First-principles data

- CaMnSSe (Cm), +1.6% uniaxial strain along [100]: AM05 net magnetic moment 0.00 μB/atom
- rhodochrosite (MnCO3) (R-3c), -0.5% biaxial strain in the (10-10) plane: DFT-r2SCAN net magnetic moment 0.00 μB/atom